First-principles data

Q: What does DFT (LDA) give for Hf$_{2}$PdSi$_{2}$(100) surface (Immm, orthorhombic) (7.6 Å film)?
A: The work function Φ is 3.99 eV.